Computed values

trigonal BeCd3Te4 [P3m1]
functional: DFT-PBEsol
remark: without LO-TO splitting
ω_max(Γ): 451 cm-1

tetragonal Ag2CdSe4Si [I-42m], -1% uniaxial deformation along [001]
functional: SevenNet-l3i5+D3(BJ) (machine-learned potential)
remark: without LO-TO splitting
ω_max(Γ): 407 cm-1